Calculated properties

CaRu₂Ni₃ [P6/mmm] was studied in SevenNet-0 (machine-learned potential), where its bulk modulus equals 131 GPa.
Within PBEsol, VMoGe4 [Cmmm] (1 + 1 superlattice) is found to have a bulk modulus of 164 GPa.
Sc₂Ti₂GaGe [P4mm] (1/1 SL) was studied in PET-OMat-S (machine-learned potential), where its bulk modulus equals 87 GPa.
Within PET-MAD-S 1.6 (machine-learned potential), Sr₂Mg₄CuAu [C2/m] (2/2 SL) is found to have a bulk modulus of 35 GPa.
Within rev-vdW-DF2, 1T-tantalum(IV) selenide [P3̄m1] is found to have a bulk modulus of 43 GPa. Measurements on TaSe2 (phase not stated) find a bulk modulus of 44 GPa.
VMn₂ [I4/mmm] was studied in PET-OMat-S (machine-learned potential), where its bulk modulus equals 192 GPa.
B8 aluminium arsenide was studied in GFN1-xTB (tight binding) (remark: doubtful: it relaxed to a cell whose proportions differ from the given one's by over 8%), where its bulk modulus equals 85 GPa. In experiments on it, the bulk modulus is 73 GPa (NiAs type, high-pressure phase, extrapolated to zero pressure, EDXD).
Ca2Ir2In [Immm] was studied in PET-OMAD-S (machine-learned potential), where its bulk modulus equals 88 GPa.
PdTeSe [P3̄m1] (2/2 SL) was studied in r2SCAN+D3(BJ), where its bulk modulus equals 60 GPa.
TaIrRhZn [I4̄m2] was studied in PET-OMat-S (machine-learned potential), where its bulk modulus equals 229 GPa.
Within PET-OMat-S (machine-learned potential), TiCu₂ [P6/mmm] is found to have a bulk modulus of 136 GPa.
Er₂Ir₃Ga [R3̄m] was studied in MACE-MPA-0 (machine-learned potential), where its bulk modulus equals 157 GPa.
CuHg₂GaS₄ [I4̄2m] was studied in SevenNet-0 (machine-learned potential), where its bulk modulus equals 59 GPa.
CsKAu₂Cl₈ [P1̄] (2/2 SL) was studied in PET-OMAD-S+D3(BJ) (machine-learned potential), where its bulk modulus equals 15 GPa.
YLuTa₂N₄ [P6̄m2] (2/2 SL) was studied in MACE-MPA-0 (machine-learned potential), where its bulk modulus equals 293 GPa.
Within EAM (force field), WFe₃ [Cmcm] is found to have a bulk modulus of 226 GPa.
FeNi₄ [I4/m] was studied in MACE-MPA-0 (machine-learned potential), where its bulk modulus equals 202 GPa.
Zr₄Ta₂BiSb [P4/mmm] (1/1 SL) was studied in PET-MAD-S 1.6 (machine-learned potential), where its bulk modulus equals 107 GPa.
CoRu₂Sb [P4/mmm] was studied in PET-OMat-S (machine-learned potential) (remark: not the ground state), where its bulk modulus equals 185 GPa.
Within PET-OMAD-S (machine-learned potential), IrGeP [Pmn21] is found to have a bulk modulus of 175 GPa.
SrNiPdGaSi [Pma2] (2/2 SL) was studied in SevenNet-0 (machine-learned potential), where its bulk modulus equals 84 GPa.
Within MEAM (force field), Mn₃Fe₃Co₂ [Pmm2] (1/1 SL) is found to have a bulk modulus of 178 GPa.
Within PET-OMat-S (machine-learned potential), CaPdAlSi [R3m] is found to have a bulk modulus of 68 GPa.
Within MACE-MPA-0 (machine-learned potential), La₂Rh₂Pd₂BiSbAs₂ [P2₁/m] (2/2 SL) is found to have a bulk modulus of 97 GPa.
Within PET-OMAD-S (machine-learned potential), Hf₂CuPd [Pmm2] (3/3 SL) is found to have a bulk modulus of 134 GPa.
germanium(IV) sulfide [I4̄2d] was studied in MACE-MPA-0 (machine-learned potential), where its bulk modulus equals 22 GPa. Measurements on GeS2 (amorphous) find a bulk modulus of 13.5 GPa.
Zr2CoNiGe2 [P21/c] (2 + 2 superlattice) was studied in SevenNet-0 (machine-learned potential), where its bulk modulus equals 155 GPa.
Within SevenNet-l3i5 (machine-learned potential), LiRuNiGa [F4̄3m] is found to have a bulk modulus of 167 GPa.
SrCaGe₂O₆ [P4/mmm] (1/1 SL) was studied in rigid-ion Morse (force field), where its bulk modulus equals 207 GPa.
ErIrGe3 [I4mm] was studied in MACE-MPA-0 (machine-learned potential), where its bulk modulus equals 113 GPa.
Within SevenNet-0 (machine-learned potential), Ti₄Zn₂ON [Amm2] (1/1 SL) is found to have a bulk modulus of 150 GPa.
Within HSE12s, Fr₂ZnCdAs₂ [P6̄m2] (1/1 SL) is found to have a bulk modulus of 28 GPa.